Calculated properties

Calculations on the neutral Ge vacancy (site 8 of 8) in Sn₃SiGe₄ [#8] (48-atom supercell, elemental reference states) with HSE06 hybrid DFT (remark: doubtful: it includes the strain energy of another functional's geometry) yield a formation energy E_f of 2.3 eV. With AM05, we obtain for Al₄Lu₃LaO₁₂ [#229] a hole effective mass (harmonic mean over directions) of 0.765 m₀. Calculations on Zn₃Pd [#139] with HSE06 hybrid DFT yield a calculated band gap E_g of 0.0 eV. With MACE-MPA-0 (machine-learned potential), we obtain for a substitutional Ag impurity at the Cu site in InCu₄Sc [#216] (1 out of 16) a substitution energy E_sub of 0.4 eV.